| compound | symmetry | system | functional | remark | result |
|---|---|---|---|---|---|
| α-cristobalite SiO$_{2}$(101) slab bearing 4.9 single silanols (≡Si-OH) per square nanometer of surface | - | band of the rock of CH3 bonded to C (the highest in wavenumber of 3 such; one mode per cell) at the reacting site after the step O-HfCl3* + iPrOH → O-HfCl2(OiPr)* + HCl (earlier: HfCl4 binds at O-H and loses Cl as HCl), computational cell 1.6 nm² in area | rev-vdW-DF2 | such values missed their lab check in r2SCAN+rVV10; the product may have lower forms | harmonic wavenumber 1150 cm-1 |
| ZB indium(III) phosphide | - | hydrogen interstitial complexed with an oxygen substitutional on phosphorus (H$_{i}$–O$_{P}$), charge +1, spin 1/2, about C3v symmetry, nucleus: P with 4 In at 2.54 to 2.56 Å, 3.98 Å from the atom with the most spin, mean of 3 alike | PBEsol on HSE06 geometries | this charge is never the stable one; the isotropic part lacks core polarization; in a test radical the isotropic part was over 25% off the all-electron value | isotropic ³¹P hyperfine coupling a 43.5 MHz; axial ³¹P hyperfine coupling b (A∥ = a + 2b) 16.6 MHz |
| amorphous Al$_{2}$O$_{3}$ surface at a coverage of 7.2 OH per nm² | - | surface Al atom (bonded to 4 O, and to O of the adsorbate; 1.7 Å below the adsorbate-free surface's top heavy atom) beside intact adsorbed Hf(OtBu)4, adsorbed at a surface density of 0.45 × 10¹⁴ per cm² | PBEsol ΔSCF on r2SCAN+rVV10 geometries | its lab check passed, but had no case like this; one small patch, and a learned potential made the glass; the surface is metastable, as it has a lower form; partly dissociated, with a bond stretched by over 18%; a bond of the surface opens | core-level Al 2p3/2 binding-energy shift (relative to the substrate's own line) 0.39 eV |
| Ru(10-10) surface carrying 26.2 adsorbed fluorine atoms per nm², with no termination before adsorption | - | reaction HF(g) → F(surface) + 1/2 H2(g), periodic surface cell, 0.92 nm² in area | r2SCAN+rVV10 | this method missed its lab check; a rebuilt layer, which a real surface needn't reach; its electronic state is in doubt; r2SCAN+rVV10's magnetism here may be an artefact | mean reaction energy (from zero up to this coverage) 0.11 eV |
| 4H-carborundum | - | oxygen interstitial complexed with a boron substitutional on silicon (O$_{i}$–B$_{Si}$), 4H polytype, charge state 0, C1 symmetry, close to Cs | RPBE at r2SCAN's lattice | - | bond length O-B (at the defect) 1.391 Å |
| interstitial H near the β-Ga$_{2}$O$_{3}$(-201)/a-SiO$_{2}$ interface | - | on the a-SiO$_{2}$ side, 5.9 Å from interface 2, bonds: 1 O at charge +1, 1 Si at charge -1 | HSE06 | one site in one model; shallow levels aren't counted; includes a wider rearrangement of the stack; its depth differs with its charge | stable charge with the Fermi level at the VBM of β-Ga2O3 1 e; stable charge with the Fermi level at the CBM of β-Ga2O3 -1 e |
| B-Nb2O5 | C2/c | Br on O's site, on the 4e site with 2 Nb neighbours at a mean 1.93 Å | DD-RSH-CAM | - | distance from the Br atom to its nearest neighbour, O (charge +7) 1.65 Å; displacement of the Br atom from the lattice site (charge +7) 2.23 Å; distance from the Br atom to its nearest neighbour, Nb (charge +1) 2.54 Å; displacement of the Br atom from the lattice site (charge +1) 0.63 Å; distance from the Br atom to its nearest neighbour, Nb (charge 0) 2.51 Å; displacement of the Br atom from the lattice site (charge 0) 0.68 Å |
| one V atom on free-standing monolayer 1H-MoTe2 with one Mo vacancy | - | - | HSE06+rVV10 on r2SCAN+rVV10 geometries | not checked against measurements; leaving the opening costs more | barrier to pass through the sheet from its deepest site 5.57 eV |
| tetragonal tungsten monoboride | - | - | GGA-PBEsol | not checked against measurements | product ρλ of resistivity and mean free path (constant mean free path, along a) 9.21 ×10⁻¹⁶ Ω m²; product ρλ of resistivity and mean free path (constant mean free path, along c) 13.9 ×10⁻¹⁶ Ω m²; product ρλ of resistivity and mean free path (constant mean free path, averaged over directions) 10.4 ×10⁻¹⁶ Ω m² |
| InAlP$_{2}$ (space group P-4m2) in which Zn replaces 6.25% of the Al atoms (6.8×10²⁰ cm⁻³) | - | atomically ordered alloy, neutral dopants on a regular lattice, r2SCAN cell of the dopant-free crystal, SOC off | LAK on r2SCAN geometries | the same calculation in HSE06 missed its lab check | theoretical change in the band gap (undoped host with as many holes in jellium) 0.024 eV; optical effective mass (undoped host with as many holes in jellium) 0.705 m_e; unscreened plasma energy (undoped host with as many holes in jellium) 1.15 eV |
| amorphous In-Zn-O with In:Zn = 1:3 | - | O atom (neighbours Zn at 2.01 Å (which has 4 O), Zn at 2.01 Å (5 O), In at 2.09 Å (5 O), Zn at 2.10 Å (4 O)), quenched, defect-free, sample ID 6, 1 eV broadening applied, energy calibrant: measured ZnO peak | r2SCAN with half a core hole | such values missed their lab check; a learned potential made the glass | onset of the O K-edge absorption (where the cross-section reaches 0.25 Mb) 531.34 eV; centroid of the O K-edge absorption (over 528 to 548 eV) 538.75 eV; peak energy of the O K-edge absorption (1st of 4 peaks) 534.9 eV; peak energy of the O K-edge absorption (2nd of 4 peaks) 536.7 eV; peak energy of the O K-edge absorption (3rd of 4 peaks) 542.1 eV; peak energy of the O K-edge absorption (4th of 4 peaks) 546.6 eV |
| titanium mononitride | Fm-3m, No. 225 | ordered substitutional alloy with V occupying 1/8 of the Ti sites, neutral Ti7VN8 cell of symmetry Fm-3m | r²SCAN | good to about 1 Å³ | volume change per V atom (from the pure host) -0.7 Å³ |